Simulation summary

[r2SCAN] LaIrSi3 [I4mm], (100) face, thickness t = 6.4 Å (remark: doubtful: it includes the strain energy of another functional's geometry): surface energy = 1.31 J m⁻²
[BLYP] monoclinic CoGe [C2/m], (100) surface, 17.4 Å film (remark: doubtful: it includes the strain energy of another functional's geometry): surface energy = 1.03 J m⁻²
[PBEsol] full-Heusler Co2FeAl, (110) face, thickness t = 8.0 Å: surface energy = 2.61 J m⁻²
[PBEsol] CoPtGeSi [Pmc21], (010) surface, 12.1 Å film: surface energy = 2.01 J m⁻²